DFT results

We ran anisotropic Eliashberg theory in PBEsol on LaScS2 (R-3m) and found that its superconducting critical temperature T_c (anisotropic Migdal–Eliashberg) is 0.1 K.
We ran anisotropic Eliashberg theory in PBEsol on BaIr2BP (I4mm) and found that its superconducting critical temperature T_c (anisotropic Migdal–Eliashberg) is 0.0 K.
We ran anisotropic Eliashberg theory in PBEsol on LaAl (Cmcm) and found that its superconducting critical temperature T_c (anisotropic Migdal–Eliashberg) is 0.0 K.
We ran anisotropic Eliashberg theory in PBEsol on Ba2Al2GeSi (Imm2) and found that its superconducting critical temperature T_c (anisotropic Migdal–Eliashberg) is 6.1 K.
When ThRhGe3 (I4mm) is calculated with anisotropic Eliashberg theory in PBEsol, the superconducting critical temperature T_c (anisotropic Migdal–Eliashberg) is 0.0 K.
We ran anisotropic Eliashberg theory in PBEsol on PdAlO2 (R-3m) and found that its superconducting critical temperature T_c (anisotropic Migdal–Eliashberg) is 0.0 K.
We ran anisotropic Eliashberg theory in PBEsol on Li2LaSb (Fm-3m) and found that its superconducting critical temperature T_c (anisotropic Migdal–Eliashberg) is 0.5 K.
When La2NiPd5 (P4/mmm) is calculated with anisotropic Eliashberg theory in PBEsol, the superconducting critical temperature T_c (anisotropic Migdal–Eliashberg) is 0.0 K.
When Li2GeSi (P4/mmm) is calculated with anisotropic Eliashberg theory in PBEsol, the superconducting critical temperature T_c (anisotropic Migdal–Eliashberg) is 4.1 K.
When Ni2In3 (P-3m1) is calculated with anisotropic Eliashberg theory in PBEsol, the superconducting critical temperature T_c (anisotropic Migdal–Eliashberg) is 0.0 K.
We ran anisotropic Eliashberg theory in PBEsol on La4Th (I4/mmm) and found that its superconducting critical temperature T_c (anisotropic Migdal–Eliashberg) is 9.9 K.
We ran anisotropic Eliashberg theory in PBEsol on AuCu3-type MgPd3 and found that its superconducting critical temperature T_c (anisotropic Migdal–Eliashberg) is 0.0 K.
When ThIr2Ge2 (P4/nmm) is calculated with anisotropic Eliashberg theory in PBEsol, the superconducting critical temperature T_c (anisotropic Migdal–Eliashberg) is 3.2 K.
When La2CuSb2 (P-4m2) is calculated with anisotropic Eliashberg theory in PBEsol, the superconducting critical temperature T_c (anisotropic Migdal–Eliashberg) is 0.0 K.
When LaPdHg (P-62m) is calculated with anisotropic Eliashberg theory in PBEsol, the superconducting critical temperature T_c (anisotropic Migdal–Eliashberg) is 0.5 K.
When Rh2AgSn (Fm-3m) is calculated with anisotropic Eliashberg theory in PBEsol, the superconducting critical temperature T_c (anisotropic Migdal–Eliashberg) is 0.0 K.